Computed values

When Ta₃Li₂NaO₆ [Cm] is calculated with DFT-r2SCAN (remark: doubtful), the electron effective mass m* is 1.29 mₑ.
When Ta₂SrBa₃Se₉ [P3̄m1] is calculated with DFT-r2SCAN, the formation energy is -1.57 eV/atom.